Relaxed structures from a DFT study of the step H2O(g) → OH* + H* (at the two atoms of one dimer (bare Si and bare Ge)) on clean Si(001)-2×1

They can include metastable forms, forms that only their symmetry keeps from distorting, and reference structures, such as a clean host or a free molecule. Many lattices were held, and may come from another functional. Learned potentials proposed many of the starting structures, and made any amorphous part.

A slab (1 Ge, 34 H, 1 O and 111 Si atoms), relaxed in r2SCAN+rVV10 with the first 64 atoms held:
147
Lattice="15.3748 0 0 0 15.3748 0 0 0 21" pbc="T T F"
H 1.922 0.789 4.75
H 5.766 0.789 4.75
H 9.609 0.789 4.75
H 13.453 0.789 4.75
H 1.922 3.055 4.75
H 5.766 3.055 4.75
H 9.609 3.055 4.75
H 13.453 3.055 4.75
H 1.922 4.633 4.75
H 5.766 4.633 4.75
H 9.609 4.633 4.75
H 13.453 4.633 4.75
H 1.922 6.899 4.75
H 5.766 6.899 4.75
H 9.609 6.899 4.75
H 13.453 6.899 4.75
H 1.922 8.476 4.75
H 5.766 8.476 4.75
H 9.609 8.476 4.75
H 13.453 8.476 4.75
H 1.922 10.742 4.75
H 5.766 10.742 4.75
H 9.609 10.742 4.75
H 13.453 10.742 4.75
H 1.922 12.32 4.75
H 5.766 12.32 4.75
H 9.609 12.32 4.75
H 13.453 12.32 4.75
H 1.922 14.586 4.75
H 5.766 14.586 4.75
H 9.609 14.586 4.75
H 13.453 14.586 4.75
Si 1.922 1.922 5.718
Si 5.766 1.922 5.718
Si 9.609 1.922 5.718
Si 13.453 1.922 5.718
Si 1.922 5.766 5.718
Si 5.766 5.766 5.718
Si 9.609 5.766 5.718
Si 13.453 5.766 5.718
Si 1.922 9.609 5.718
Si 5.766 9.609 5.718
Si 9.609 9.609 5.718
Si 13.453 9.609 5.718
Si 1.922 13.453 5.718
Si 5.766 13.453 5.718
Si 9.609 13.453 5.718
Si 13.453 13.453 5.718
Si 0 1.922 7.077
Si 3.844 1.922 7.077
Si 7.687 1.922 7.077
Si 11.531 1.922 7.077
Si 0 5.766 7.077
Si 3.844 5.766 7.077
Si 7.687 5.766 7.077
Si 11.531 5.766 7.077
Si 0 9.609 7.077
Si 3.844 9.609 7.077
Si 7.687 9.609 7.077
Si 11.531 9.609 7.077
Si 0 13.453 7.077
Si 3.844 13.453 7.077
Si 7.687 13.453 7.077
Si 11.531 13.453 7.077
Si 3.908 0 8.431
Si 7.674 0.001 8.435
Si 11.595 0 8.432
Si 15.359 0 8.436
Si 3.861 3.842 8.432
Si 7.63 3.844 8.435
Si 11.545 3.842 8.435
Si 15.315 3.841 8.427
Si 3.907 7.688 8.43
Si 7.663 7.688 8.429
Si 11.591 7.688 8.427
Si 15.36 7.688 8.434
Si 3.862 11.532 8.434
Si 7.63 11.53 8.437
Si 11.541 11.531 8.438
Si 15.314 11.533 8.428
Si 1.954 0 9.689
Si 9.643 0.002 9.692
Si 1.892 3.843 9.686
Si 9.583 3.85 9.703
Si 1.954 7.688 9.689
Si 9.632 7.692 9.675
Si 1.892 11.531 9.687
Si 9.58 11.522 9.712
Si 5.795 0 9.889
Si 13.48 0 9.892
Si 5.736 3.842 9.885
Si 13.429 3.835 9.879
Si 5.788 7.689 9.89
Si 13.477 7.688 9.883
Si 5.738 11.53 9.889
Si 13.427 11.539 9.881
Si 1.921 1.922 11.013
Si 9.607 1.922 11.026
Si 1.924 5.764 11.012
Si 9.587 5.783 11.003
Si 1.924 9.611 11.014
Si 9.579 9.59 11.022
Si 1.921 13.452 11.013
Si 9.609 13.457 11.024
Si 5.762 1.921 11.296
Si 13.451 1.921 11.301
Si 5.768 5.76 11.29
Si 13.471 5.757 11.276
Si 5.77 9.613 11.298
Si 13.467 9.618 11.281
Si 5.763 13.453 11.296
Si 13.45 13.453 11.303
Si 3.735 1.816 12.548
Si 0.107 2.028 12.549
Si 0.11 5.654 12.546
Si 7.803 5.711 12.522
Si 11.434 5.788 12.495
Si 3.741 5.871 12.542
Si 3.741 9.504 12.545
Si 11.431 9.586 12.507
Si 0.109 9.719 12.547
Si 0.107 13.345 12.549
Si 3.736 13.559 12.548
Si 11.427 1.799 12.565
Si 7.785 2.022 12.558
Si 7.796 9.663 12.553
Si 7.788 13.354 12.554
Si 11.424 13.575 12.563
Si 0.991 -0.001 13.283
Si 8.676 0 13.297
Si 2.853 3.846 13.28
Si 10.502 3.804 13.276
Si 0.989 7.687 13.275
Si 2.854 11.529 13.283
Si 10.495 11.572 13.282
Si 8.273 7.681 13.735
Ge 10.736 7.682 13.792
Si 3.215 0 14.004
Si 10.904 0 14.029
Si 0.628 3.842 14.008
Si 8.286 3.868 13.969
Si 3.212 7.687 13.997
Si 0.628 11.532 14.009
Si 8.284 11.518 13.979
H 11.346 7.676 15.203
O 7.62 7.727 15.253
H 7.573 6.894 15.732

A slab (1 Ge, 34 H, 1 O and 111 Si atoms), relaxed in rev-vdW-DF2 with the first 64 atoms held:
147
Lattice="15.3748 0 0 0 15.3748 0 0 0 21" pbc="T T F"
H 1.922 0.789 4.75
H 5.766 0.789 4.75
H 9.609 0.789 4.75
H 13.453 0.789 4.75
H 1.922 3.055 4.75
H 5.766 3.055 4.75
H 9.609 3.055 4.75
H 13.453 3.055 4.75
H 1.922 4.633 4.75
H 5.766 4.633 4.75
H 9.609 4.633 4.75
H 13.453 4.633 4.75
H 1.922 6.899 4.75
H 5.766 6.899 4.75
H 9.609 6.899 4.75
H 13.453 6.899 4.75
H 1.922 8.476 4.75
H 5.766 8.476 4.75
H 9.609 8.476 4.75
H 13.453 8.476 4.75
H 1.922 10.742 4.75
H 5.766 10.742 4.75
H 9.609 10.742 4.75
H 13.453 10.742 4.75
H 1.922 12.32 4.75
H 5.766 12.32 4.75
H 9.609 12.32 4.75
H 13.453 12.32 4.75
H 1.922 14.586 4.75
H 5.766 14.586 4.75
H 9.609 14.586 4.75
H 13.453 14.586 4.75
Si 1.922 1.922 5.718
Si 5.766 1.922 5.718
Si 9.609 1.922 5.718
Si 13.453 1.922 5.718
Si 1.922 5.766 5.718
Si 5.766 5.766 5.718
Si 9.609 5.766 5.718
Si 13.453 5.766 5.718
Si 1.922 9.609 5.718
Si 5.766 9.609 5.718
Si 9.609 9.609 5.718
Si 13.453 9.609 5.718
Si 1.922 13.453 5.718
Si 5.766 13.453 5.718
Si 9.609 13.453 5.718
Si 13.453 13.453 5.718
Si 0 1.922 7.077
Si 3.844 1.922 7.077
Si 7.687 1.922 7.077
Si 11.531 1.922 7.077
Si 0 5.766 7.077
Si 3.844 5.766 7.077
Si 7.687 5.766 7.077
Si 11.531 5.766 7.077
Si 0 9.609 7.077
Si 3.844 9.609 7.077
Si 7.687 9.609 7.077
Si 11.531 9.609 7.077
Si 0 13.453 7.077
Si 3.844 13.453 7.077
Si 7.687 13.453 7.077
Si 11.531 13.453 7.077
Si 3.908 0 8.443
Si 7.674 0.001 8.446
Si 11.596 0 8.444
Si 15.358 0 8.446
Si 3.861 3.842 8.442
Si 7.63 3.844 8.447
Si 11.544 3.842 8.445
Si 15.316 3.841 8.439
Si 3.907 7.688 8.442
Si 7.662 7.688 8.44
Si 11.59 7.688 8.439
Si 15.359 7.688 8.445
Si 3.862 11.532 8.444
Si 7.631 11.531 8.449
Si 11.541 11.531 8.448
Si 15.315 11.533 8.44
Si 1.953 0 9.712
Si 9.643 0.003 9.717
Si 1.894 3.843 9.71
Si 9.585 3.85 9.728
Si 1.952 7.688 9.713
Si 9.631 7.692 9.699
Si 1.894 11.531 9.711
Si 9.582 11.522 9.735
Si 5.796 0 9.907
Si 13.481 0 9.911
Si 5.735 3.843 9.903
Si 13.427 3.834 9.896
Si 5.789 7.689 9.909
Si 13.477 7.689 9.901
Si 5.737 11.529 9.907
Si 13.426 11.54 9.897
Si 1.921 1.922 11.048
Si 1.924 5.764 11.047
Si 9.588 5.783 11.039
Si 1.921 13.452 11.048
Si 9.606 1.923 11.063
Si 1.924 9.611 11.051
Si 9.578 9.591 11.057
Si 9.609 13.458 11.059
Si 5.761 1.922 11.319
Si 13.45 1.922 11.326
Si 5.768 5.76 11.315
Si 13.472 5.757 11.3
Si 5.77 9.613 11.324
Si 13.468 9.618 11.304
Si 5.763 13.453 11.32
Si 13.45 13.453 11.327
Si 11.44 5.787 12.538
Si 11.437 9.588 12.548
Si 3.741 1.807 12.589
Si 11.432 1.788 12.608
Si 0.101 2.038 12.59
Si 7.778 2.03 12.6
Si 0.105 5.645 12.588
Si 7.799 5.698 12.563
Si 3.747 5.882 12.585
Si 3.747 9.494 12.589
Si 0.103 9.729 12.59
Si 7.791 9.678 12.593
Si 0.101 13.335 12.591
Si 7.782 13.345 12.595
Si 3.741 13.569 12.59
Si 11.43 13.586 12.606
Si 0.991 -0.001 13.324
Si 8.675 -0.001 13.341
Si 2.854 3.846 13.323
Si 10.495 3.798 13.323
Si 0.989 7.687 13.318
Si 2.854 11.53 13.327
Si 10.486 11.579 13.328
Si 8.255 7.682 13.771
Ge 10.732 7.683 13.851
Si 3.231 0.001 14.09
Si 10.92 -0.001 14.115
Si 0.612 3.842 14.094
Si 8.262 3.866 14.058
Si 3.228 7.687 14.085
Si 0.612 11.532 14.095
Si 8.259 11.52 14.071
O 7.577 7.741 15.299
H 11.357 7.678 15.273
H 7.542 6.902 15.791

A slab (1 Ge, 34 H, 1 O and 111 Si atoms), relaxed in PBEsol with the first 64 atoms held:
147
Lattice="15.3748 0 0 0 15.3748 0 0 0 21" pbc="T T F"
H 1.922 0.789 4.75
H 5.766 0.789 4.75
H 9.609 0.789 4.75
H 13.453 0.789 4.75
H 1.922 3.055 4.75
H 5.766 3.055 4.75
H 9.609 3.055 4.75
H 13.453 3.055 4.75
H 1.922 4.633 4.75
H 5.766 4.633 4.75
H 9.609 4.633 4.75
H 13.453 4.633 4.75
H 1.922 6.899 4.75
H 5.766 6.899 4.75
H 9.609 6.899 4.75
H 13.453 6.899 4.75
H 1.922 8.476 4.75
H 5.766 8.476 4.75
H 9.609 8.476 4.75
H 13.453 8.476 4.75
H 1.922 10.742 4.75
H 5.766 10.742 4.75
H 9.609 10.742 4.75
H 13.453 10.742 4.75
H 1.922 12.32 4.75
H 5.766 12.32 4.75
H 9.609 12.32 4.75
H 13.453 12.32 4.75
H 1.922 14.586 4.75
H 5.766 14.586 4.75
H 9.609 14.586 4.75
H 13.453 14.586 4.75
Si 1.922 1.922 5.718
Si 5.766 1.922 5.718
Si 9.609 1.922 5.718
Si 13.453 1.922 5.718
Si 1.922 5.766 5.718
Si 5.766 5.766 5.718
Si 9.609 5.766 5.718
Si 13.453 5.766 5.718
Si 1.922 9.609 5.718
Si 5.766 9.609 5.718
Si 9.609 9.609 5.718
Si 13.453 9.609 5.718
Si 1.922 13.453 5.718
Si 5.766 13.453 5.718
Si 9.609 13.453 5.718
Si 13.453 13.453 5.718
Si 0 1.922 7.077
Si 3.844 1.922 7.077
Si 7.687 1.922 7.077
Si 11.531 1.922 7.077
Si 0 5.766 7.077
Si 3.844 5.766 7.077
Si 7.687 5.766 7.077
Si 11.531 5.766 7.077
Si 0 9.609 7.077
Si 3.844 9.609 7.077
Si 7.687 9.609 7.077
Si 11.531 9.609 7.077
Si 0 13.453 7.077
Si 3.844 13.453 7.077
Si 7.687 13.453 7.077
Si 11.531 13.453 7.077
Si 3.914 0 8.43
Si 7.675 0.001 8.434
Si 11.602 0.001 8.431
Si 15.36 0 8.434
Si 3.861 3.842 8.431
Si 7.625 3.844 8.435
Si 11.544 3.842 8.434
Si 15.31 3.841 8.426
Si 3.914 7.688 8.43
Si 7.662 7.688 8.427
Si 11.597 7.688 8.426
Si 15.361 7.688 8.433
Si 3.862 11.532 8.433
Si 7.626 11.53 8.437
Si 11.539 11.531 8.437
Si 15.309 11.533 8.427
Si 1.957 0 9.687
Si 9.646 0.002 9.689
Si 1.891 3.843 9.684
Si 9.581 3.849 9.704
Si 1.957 7.688 9.688
Si 9.633 7.692 9.671
Si 1.89 11.531 9.685
Si 9.578 11.521 9.714
Si 5.799 0 9.888
Si 13.486 0 9.891
Si 5.733 3.843 9.885
Si 13.425 3.833 9.877
Si 5.793 7.689 9.891
Si 13.482 7.689 9.882
Si 5.735 11.529 9.889
Si 13.423 11.541 9.879
Si 1.921 1.922 11.015
Si 9.607 1.921 11.029
Si 1.924 5.764 11.013
Si 9.588 5.785 11.003
Si 1.923 9.611 11.016
Si 9.579 9.589 11.026
Si 1.921 13.452 11.015
Si 9.609 13.459 11.025
Si 5.762 1.921 11.29
Si 13.451 1.921 11.296
Si 5.769 5.76 11.287
Si 13.476 5.756 11.269
Si 5.773 9.613 11.296
Si 13.471 9.619 11.274
Si 5.763 13.454 11.291
Si 13.45 13.454 11.298
Si 3.739 1.8 12.545
Si 0.103 2.044 12.546
Si 0.109 5.637 12.544
Si 7.802 5.696 12.52
Si 11.441 5.792 12.488
Si 3.745 5.887 12.539
Si 3.745 9.488 12.541
Si 11.438 9.583 12.502
Si 0.107 9.736 12.546
Si 0.104 13.328 12.546
Si 3.739 13.576 12.545
Si 11.43 1.779 12.563
Si 7.781 2.036 12.555
Si 7.796 9.678 12.556
Si 7.785 13.34 12.55
Si 11.428 13.596 12.56
Si 1.006 -0.001 13.233
Si 2.838 3.846 13.232
Si 10.482 3.796 13.224
Si 1.004 7.687 13.226
Si 2.839 11.53 13.234
Si 10.474 11.581 13.229
Si 8.691 0 13.252
Si 8.271 7.679 13.722
Ge 10.728 7.683 13.784
Si 3.214 0 14.028
Si 0.629 3.841 14.032
Si 8.282 3.867 13.992
Si 3.212 7.688 14.019
Si 0.63 11.532 14.033
Si 8.281 11.522 14.004
Si 10.904 0 14.055
H 11.339 7.676 15.205
O 7.623 7.721 15.257
H 7.594 6.868 15.724
